{"formula": "wolframite-type MgWO4", "sg": "P2/c", "case": "-2% biaxial strain in the (001) plane", "xc": "DFT-r2SCAN", "frequency of the lowest Γ-point optical mode (negative values denote imaginary frequencies) [cm^-1]": 100.3}
{"formula": "BaSrCuO2Se", "sg": "I4/mmm", "case": "+1% biaxial strain in the (001) plane", "xc": "optB88-vdW", "theoretical band gap E_g [eV]": 0.0}